r²SCAN predicts that perovskite CaZrS$_{3}$ (No. 62) has a static dielectric constant of 45.6.